DFT results

La$_2$P$_3$N$_7$ (space group C2/c)
functional: DFT-r2SCAN
atomic volume: 12.4 A^3/atom

CaMg$_2$As$_2$ (space group P$\bar{3}$m1)
functional: HSE06 with spin–orbit coupling
intrinsic a-axis conductivity per unit relaxation time (σ$_a$/τ) at T = 900 K: 0.00012 ×10¹⁸ per Ω m s
intrinsic σ/τ along c at 900 K: 7.6e-05 ×10¹⁸ per Ω m s

C$_6$H$_8$CdCl$_2$N$_2$ (space group P2$_1$/m)
functional: r2SCAN+rVV10
highest phonon frequency ω$_{max}$: 3520 1/cm
frequency of the uppermost LO branch as q → 0: 3520 1/cm
centroid of the phonon DOS: 1080 1/cm
T$_D$ derived from the average phonon frequency: 2072 K
largest frequency gap in the phonon band structure: 1486 1/cm
E$_{ZPE}$: 200.9 meV atom⁻¹

Sc(NH$_3$)Cl$_3$ (space group P$\bar{1}$), electrons as charge carriers
functional: HSE06 with spin–orbit coupling
absolute Seebeck coefficient S(T = 900 K) at doping level N = 1e+18 cm⁻³: -796 uV/K
absolute Seebeck coefficient S(T = 900 K) at doping level N = 1e+19 cm⁻³: -598 uV/K
absolute Seebeck coefficient S(T = 900 K) at doping level N = 1e+20 cm⁻³: -399 uV/K
absolute Seebeck coefficient S(T = 900 K) at doping level N = 1e+21 cm⁻³: -202 uV/K

AgGaGeO4 (space group I-4)
functional: DFT-r2SCAN
remark: signs depend on the cell's orientation
linear electrooptic coefficient r13 (ionic term): 1.56 pm/V
linear electrooptic coefficient r41 (ionic term): 0.20 pm/V
linear electrooptic coefficient r63 (ionic term): 0.90 pm/V
linear electrooptic coefficient r51 (ionic term): 0.58 pm/V

TlBiTe$_2$ (space group R$\bar{3}$m)
functional: r2SCAN+rVV10
centroid of the Tl-projected phonon DOS: 43 1/cm
centroid of the Bi-projected phonon DOS: 64 1/cm
centroid of the Te-projected phonon DOS: 87 1/cm

ZrOS (space group P2$_1$3), hole transport
functional: HSE06 with spin–orbit coupling
(S²σ/τ)_max at room temperature: 8.6 ×10¹⁰ W/(m K² s)
(S²σ/τ)_max at T = 600 K: 27 ×10¹⁰ W/(m K² s)
(S²σ/τ)_max at T = 900 K: 44 ×10¹⁰ W/(m K² s)

α-Hg$_2$MoO$_4$ (space group C2/c)
functional: r2SCAN with spin–orbit coupling
undoped thermopower at 900 K with ∇T along the direction of best electrical conduction: -805 uV/K
intrinsic Seebeck coefficient along the second most conductive axis at 900 K: 699 uV/K
S (undoped, third-best conducting axis, 900 K): 132 uV/K

CaGa2O4 (space group Pna21), electrons
functional: HSE06 with spin–orbit coupling
absolute Seebeck coefficient S(T = 900 K) at doping level N = 1e+18 cm⁻³: -511 uV/K
absolute Seebeck coefficient S(T = 900 K) at doping level N = 1e+19 cm⁻³: -315 uV/K
absolute Seebeck coefficient S(T = 900 K) at doping level N = 1e+20 cm⁻³: -139 uV/K

Sc2RuSi2 (space group C2/m)
functional: DFT-r2SCAN
superconducting gap parameter Δ: 0.083 meV
London length λ$_L$: 110 nm
coherence length in the superconducting state: 380 nm
Sommerfeld constant γ including the electron-phonon factor (1 + λ): 10 mJ/(K² mol of formula units)
total DOS at the Fermi level (both spins): 0.62 per eV per atom
plasma energy ħω_p: 2.1 eV

open-framework Si (Si24) (space group Cmcm)
functional: HSE06 with spin–orbit coupling
intrinsic electrical conductivity divided by the relaxation time at 600 K: 0.00039 ×10¹⁸ per Ω m s
intrinsic electrical conductivity divided by the relaxation time at 900 K: 0.019 ×10¹⁸ per Ω m s

BaSn$_2$ (space group P$\bar{3}$m1)
functional: r2SCAN with spin–orbit coupling
remark: The undoped crystal's own electrons and holes change the coefficient by 10 μV/K or more up to 10¹⁹ per cm³ at 300 K, up to 10²⁰ at 600 K and up to 10²⁰ at 900 K, and the second set's often at heavier doping and lower temperature too. Those values, of which some even have their sign reversed, hang on the overlap, and on giving electrons and holes the same relaxation time. r2SCAN can close a real gap. HSE06 gives these bands no gap
intrinsic S$_{aa}$(300 K): 57 uV/K
intrinsic S$_{aa}$(600 K): 13 uV/K
intrinsic S$_{aa}$(900 K): -19 uV/K
undoped c-axis Seebeck coefficient at room temperature: 75 uV/K
undoped c-axis Seebeck coefficient at 600 K: 50 uV/K
undoped c-axis Seebeck coefficient at 900 K: 37 uV/K

GeSe$_2$ (space group Ibam), hole transport
functional: HSE06 with spin–orbit coupling
absolute Seebeck coefficient S(T = 300 K) at doping level N = 1e+18 cm⁻³: 440 uV/K
absolute Seebeck coefficient S(T = 300 K) at doping level N = 1e+19 cm⁻³: 251 uV/K
absolute Seebeck coefficient S(T = 300 K) at doping level N = 1e+20 cm⁻³: 132 uV/K
absolute Seebeck coefficient S(T = 300 K) at doping level N = 1e+21 cm⁻³: 86 uV/K

LaAgTa$_2$O$_7$ (space group I$\bar{4}$m2)
functional: DFT-r2SCAN
Kurtz–Perry effective second-harmonic generation coefficient d$_{KP}$: 1.25 pm/V
max. d$_{SHG}$ (all polarizations parallel): 1.71 pm/V
Miller's rule coefficient Δ: 0.033 pm/V

VOBr (space group Pmmn)
functional: r2SCAN+U+rVV10
phonon free energy at 50 K: 52 meV atom⁻¹
phonon free energy at 100 K: 49 meV atom⁻¹
phonon free energy at 200 K: 35 meV atom⁻¹
phonon free energy at 298 K: 13 meV atom⁻¹
phonon free energy at 600 K: -94 meV atom⁻¹
phonon free energy at 1000 K: -292 meV atom⁻¹

Cd$_2$P$_2$O$_7$ (space group P$\bar{1}$), hole transport
functional: HSE06 with spin–orbit coupling
absolute Seebeck coefficient S(T = 900 K) at doping level N = 1e+18 cm⁻³: 789 uV/K
absolute Seebeck coefficient S(T = 900 K) at doping level N = 1e+19 cm⁻³: 591 uV/K
absolute Seebeck coefficient S(T = 900 K) at doping level N = 1e+20 cm⁻³: 393 uV/K
absolute Seebeck coefficient S(T = 900 K) at doping level N = 1e+21 cm⁻³: 198 uV/K

sulvanite-type Cu$_3$TaSe$_4$ (space group P$\bar{4}$3m), electrons as charge carriers
functional: r2SCAN with spin–orbit coupling
(S²σ/τ)_max at room temperature: 15 ×10¹⁰ W/(m K² s)
(S²σ/τ)_max at T = 600 K: 31 ×10¹⁰ W/(m K² s)
(S²σ/τ)_max at T = 900 K: 37 ×10¹⁰ W/(m K² s)

Ba$_2$Al$_2$O$_5$ (space group Imma)
functional: DFT-r2SCAN
⟨ε$_∞$⟩: 3.71

Ba$_2$ZnO$_3$ (space group C2/c)
functional: DFT-r2SCAN
Fröhlich effective mass for holes: 4.3 m₀
Fröhlich-model mass m* of conduction electrons: 0.38 m₀

BaAg$_2$SnSe$_3$S (space group P1)
functional: r2SCAN and r2SCAN+rVV10
remark: signs depend on the cell's orientation
EO coefficient r51: 0.72 pm/V
EO coefficient r63: 0.53 pm/V
EO coefficient r42: -0.53 pm/V
EO coefficient r41: 0.41 pm/V
EO coefficient r61: 0.35 pm/V
EO coefficient r52: 0.01 pm/V

MgCdS$_2$ (space group P3m1), hole transport
functional: HSE06 with spin–orbit coupling
absolute Seebeck coefficient S(T = 600 K) at doping level N = 1e+18 cm⁻³: 687 uV/K
absolute Seebeck coefficient S(T = 600 K) at doping level N = 1e+19 cm⁻³: 489 uV/K
absolute Seebeck coefficient S(T = 600 K) at doping level N = 1e+20 cm⁻³: 294 uV/K
absolute Seebeck coefficient S(T = 600 K) at doping level N = 1e+21 cm⁻³: 120 uV/K

LaRuGe (space group P4/nmm)
functional: DFT-r2SCAN
linear strain along a (%) per 1% increase in volume: 0.18
linear strain along c (%) per 1% increase in volume: 0.65

YSnF$_7$ (space group P2$_1$)
functional: DFT-r2SCAN
theoretical electronic band gap: 6.06 eV

Nb$_3$Au$_2$ (space group I4/mmm)
functional: PBEsol with spin–orbit coupling
plasma energy ħω_p: 4.3 eV
Fermi velocity v$_F$ (rms): 0.42 ×10⁶ m/s
ħω_ln: 15 meV
λ-weighted rms phonon frequency √⟨ω²⟩: 19 meV
EPC constant λ × second moment of the phonon energy ⟨ω²⟩: 170 meV²
median phonon energy weighted by α²F(ω)/ω: 19 meV

MgPd$_2$F$_8$ (space group C2/m)
functional: DFT-r2SCAN
highest phonon frequency ω$_{max}$: 654 1/cm
frequency of the uppermost LO branch as q → 0: 654 1/cm

ferroelectric orthorhombic ZrO$_2$, hole transport
functional: PBEsol on HSE06 bands with spin–orbit coupling
drift mobility at room temperature: 10 cm²/Vs
weighted mobility μ$_w$ at room temperature: 40 cm²/Vs
diffusion constant at room temperature: 0.26 cm²/s
momentum scattering time (300 K): 12 fs
acoustic phonon contribution to resistivity (to the nearest 5%): 10
transport effective mass at room temperature: 2.1 m₀

Cu$_2$ScInO$_4$ (space group P$\bar{3}$m1)
functional: DFT-r2SCAN
rms atomic displacement of copper per Cartesian direction at 0 K: 0.051 Å
rms atomic displacement of scandium per Cartesian direction at 0 K: 0.043 Å
rms atomic displacement of indium per Cartesian direction at 0 K: 0.034 Å
rms atomic displacement of oxygen per Cartesian direction at 0 K: 0.053 Å

PbCuAsS$_3$ (space group Pmn2$_1$)
functional: DFT-r2SCAN
energy of the nonpolar reference structure relative to the polar phase: 192 meV atom⁻¹

MgAl$_2$SiN$_4$ (space group I$\bar{4}$2m)
functional: DFT-r2SCAN
remark: without LO-TO splitting
ω$_{max}$(Γ): 812 1/cm

chalcopyrite LiInTe$_2$, hole transport
functional: HSE06 with spin–orbit coupling
absolute Seebeck coefficient S(T = 300 K) at doping level N = 1e+18 cm⁻³: 465 uV/K
absolute Seebeck coefficient S(T = 300 K) at doping level N = 1e+19 cm⁻³: 278 uV/K
absolute Seebeck coefficient S(T = 300 K) at doping level N = 1e+20 cm⁻³: 126 uV/K
absolute Seebeck coefficient S(T = 300 K) at doping level N = 1e+21 cm⁻³: 37 uV/K

BiSb3Te6 (space group R3m), electrons
functional: HSE06 with spin–orbit coupling
absolute Seebeck coefficient S(T = 600 K) at doping level N = 1e+18 cm⁻³: 62 uV/K
absolute Seebeck coefficient S(T = 600 K) at doping level N = 1e+19 cm⁻³: -68 uV/K
absolute Seebeck coefficient S(T = 600 K) at doping level N = 1e+20 cm⁻³: -89 uV/K

MgBe2Te3 (space group Cc)
functional: r2SCAN+rVV10 and r2SCAN
remark: signs depend on the cell's orientation
piezoelectric constant d11: -0.2 pC/N
piezoelectric constant d12: -0.1 pC/N
piezoelectric constant d13: 0.3 pC/N
piezoelectric constant d15: -1.5 pC/N
piezoelectric constant d24: -1.6 pC/N
piezoelectric constant d26: 0.1 pC/N